Calculated properties

Q: What does DFT-r2SCAN give for SrPt3Ge [#63]?
A: The K0 is 135 GPa.